DFT results

Lu2ScBiO6 (R3, #146) by MACE-MPA-0+D3(BJ) (machine-learned potential) => bulk elastic modulus 150 GPa
HfZr2Se3S3 (P1) by PET-OMat-S+D3(BJ) (machine-learned potential) => bulk elastic modulus 41 GPa